HSE12s+SOC run on Ni4ZnAs3 (space group P-6m2) finished: calculated VBM–CBM gap = 0.00 eV
sX-LDA run on CuGeF6 (space group P-1), -1.5% equibiaxial strain in (001), other strain components zero finished: calculated VBM–CBM gap = 7.66 eV
HSE06 run on AlPO4 (space group P21), +2.4% biaxial strain in the (001) plane, other dimensions held finished: calculated VBM–CBM gap = 7.21 eV; vs experiment: unstrained AlPO4 (phase not stated): optical gap = 8.1 eV
GGA-PBEsol run on YSH (space group P63/mmc), lattice parameters set to CeSH values finished: calculated VBM–CBM gap = 1.60 eV